formula	space group	functional	remark	result
GaZn2La8	No. 12	DFT (r2SCAN)	metallic, and in good metals electrons carry most of the heat	B/G 2.91; compressional wave velocity 2.82 km s⁻¹; transverse speed of sound 1.37 km s⁻¹; average acoustic velocity 1.54 km s⁻¹; Θ_D 146 K; minimum lattice thermal conductivity 0.31 W/(m K)
Ni8N	Fm-3m	DFT (r2SCAN)	metallic, and in good metals electrons carry most of the heat	κ_e at 300 K (Wiedemann–Franz, PBEsol) 28 W/(m K); B/G 3.22; compressional wave velocity 5.95 km s⁻¹; transverse speed of sound 2.79 km s⁻¹; average acoustic velocity 3.14 km s⁻¹; Θ_D 432 K; minimum lattice thermal conductivity 1.4 W/(m K)
MnFe3Al2	Cmmm	DFT (r2SCAN)	-	nearest-neighbour Mn–Al distance 2.55 Å; nearest-neighbour Fe–Al distance 2.57 Å; nearest-neighbour Mn–Fe distance 2.57 Å
C4H17B11	No. 11	hybrid DFT (HSE06)	-	calculated bandgap 4.34 eV